DFT results

| Crystal | Space group | System | Theory | Remark | Result | expt. |
|---|---|---|---|---|---|---|
| c-boron nitride | - | - | r2SCAN+rVV10 | doubtful: it includes the strain energy of another functional's geometry | formation energy -1.4 eV/atom | formation enthalpy = -266.1 kJ/mol (cubic (c-BN), 298 K) |
| PdSeS | Pca21 | shear strain of +3.38% between the [010] and [001] directions | GGA-PBEsol | - | mean distance to the nearest neighbour 2.278 Å; shortest distance from Pd to its first shell of neighbours 2.327 Å; longest distance from Pd to its first shell of neighbours 2.448 Å | - |
| aluminum oxide (Al2O3) | R-3 | biaxial ε_∥ = -4.5%, (0001) plane | GGA-PBEsol | - | energy relative to the unstrained cell 66.57 meV/atom; mean in-plane stress, positive in tension -28.10 GPa | - |
| Ta2Mo2GeSi7 | Imm2 | - | PET-OMat-S (machine-learned potential) | without LO-TO splitting | highest zone-center phonon 375 cm-1 | - |
| PbSnO2 | P4mm | uniaxial strain ∥ [001]: +2%, transverse dimensions constant | PBE+D3(BJ) | - | lowest optical phonon at the zone centre (negative if imaginary) 95.93 cm⁻¹ | - |
| Li2TaNbO6 | R-3 | - | r²SCAN | - | electron effective mass 0.65 m_e | - |
| GaAl7N8 | Pm | - | PBEsol0 | - | calculated smallest direct gap 5.703 eV | - |
| AlBNSb | P-6m2 | - | DFT-LDA | doubtful: the gap is so narrow that the bands may be crossed or inverted | calculated smallest direct gap 0.033 eV | - |
| cubic perovskite potassium niobium oxide | - | - | GGA-PBE | - | highest zone-centre vibration of the computed cell 849.0 cm⁻¹ | - |
| BaSrRu2O6 | Imm2 | biaxial ε_∥ = -1.6%, (001) plane | GGA-PBE | - | lattice constant a 5.572 Å; lattice constant b 7.869 Å; lattice constant c 5.782 Å; density 6.853 g/cm³; mean distance to the nearest neighbour 2.119 Å; shortest distance from Sr to its first shell of neighbours 2.553 Å | - |
| NbMnPb | P-62m | - | LAK | - | density of states within about 0.2 eV of the Fermi level 0.552 states/eV per atom; spin polarisation near the Fermi level 37.09 %; largest spin moment on one atom 3.799 μB | - |
| calcium tellurate (CaTeO4) | Cmcm | - | r²SCAN | - | electron effective mass 0.51 m_e | - |
| Ba2SrHf3O9 | Pmm2 | - | HSEsol | - | calculated smallest direct gap 5.354 eV | - |
| infinite-layer SrCuO2 | - | - | GGA-PBEsol | - | elastic constant C13 47.87 GPa; elastic constant C33 174.3 GPa; elastic constant C44 54.41 GPa; Poisson's ratio (Hill average) 0.260; longitudinal speed of sound in a polycrystal 6.078 km/s; transverse speed of sound in a polycrystal 3.461 km/s | - |
| HfSn2Te3S2Se | - | 2D sheet, biaxial in-plane strain ε = +1% | GGA-PBE | - | work function 5.5 eV | - |
| TiO2-II | Pbcn | - | PBEsol0 | - | calculated smallest direct gap 4.869 eV | TiO2 (anatase, I41/amd): smallest direct gap = 3.5 eV |